We ran r2SCAN on Y5ZrIr6 (Cmmm) and found that its absorptive part of the interband relative permittivity at 3 eV is 8.7 and its absorptive part of the interband relative permittivity at 5 eV is 11.

When RbAlS3 (#9) is calculated with r²SCAN + spin-orbit coupling, the spin-splitting energy ΔE (VB) is 0.00 meV and the spin-orbit-induced spin splitting in the conduction band is 6 meV.

We ran r²SCAN+rVV10 on Y4GeTe3 (#65) and found that its density of electronic states at ε_F is 0.37 per eV per atom.

When AuSiAs (#5) is calculated with r2SCAN, the average partial charge on gold by Bader partitioning is -0.68 e, the average partial charge on silicon by Bader partitioning is 0.96 e and the average partial charge on arsenic by Bader partitioning is -0.27 e.

We ran r2SCAN on Ca4Rh7Sn6 (#229) and found that its elastic stiffness constant C11 is 162 GPa, its elastic stiffness constant C12 is 70.7 GPa and its elastic stiffness constant C44 is 59.9 GPa.

We ran r²SCAN+rVV10 on ordered Sr0.5Ca0.5AuBi (#164) and found that its Au–Bi nearest-neighbor distance is 2.79 Å, its Ca–Au nearest-neighbor distance is 3.28 Å and its Sr–Bi nearest-neighbor distance is 3.46 Å.

We ran r2SCAN on SrPb2PtO6 (#14) and found that its L* is 48, its CIE 1976 a* coordinate is -4, its CIELAB b* is -9 and its CIELAB chroma C* is 10.

We ran r2SCAN on Mg3NiIn3Ge2 (#189) and found that its Ge 4s orbital occupancy per atom is 1.5, its germanium 4s band centre (filled states only, Fermi level at zero) is -8.58 eV, its Ge 4p orbital occupancy per atom is 3.6 and its germanium 4p band centre (filled states only, Fermi level at zero) is -2.93 eV.

When C2H18CdN2O12S2 (P-1) is calculated with r²SCAN+rVV10, the energy above the convex hull is 53 meV atom⁻¹, the atomisation energy per atom is 3.91 eV per atom and the crystallographic density D_x is 2.25 g/cc.

We ran r2SCAN on CuGaZrSe3 (Cmcm) and found that its valence-band separation E_v1 − E_v2 is 0.01 eV.

We ran r2SCAN on CaYPd2Ga2 (#164) and found that its B_0 is 73 GPa.

We ran r2SCAN on Co3Zn5 (#65) and found that its volume dependence of the magnetic moment, ∂ln m/∂ln V is 0.77 and its B is 133 GPa.

When Cs4Np3Si4O17 (#12) is calculated with r²SCAN+U, the principal EFG component V_zz at the Si site is 2.15 ×10²¹ V/m² and the (V_xx − V_yy)/V_zz at the Si site is 0.29.

We ran r2SCAN on Sc2HfCo9 (#166) and found that its abs(m_spin) on Sc (SOC) is 0.38 Bohr magnetons, its abs(m_spin) on Hf (SOC) is 0.35 Bohr magnetons, its abs(m_spin) on Co (SOC) is 1.67 Bohr magnetons and its net spin magnetisation including spin-orbit coupling is 11.96 μB per formula unit.

When CaMg4Cu (#51) is calculated with r2SCAN, the density of electronic states at ε_F is 0.41 per eV per atom.

When SrSiO3 (#167) is calculated with r2SCAN, the m_e* (∥ ab) is 0.50 mₑ and the effective mass of electrons along the crystallographic c axis is 0.45 mₑ.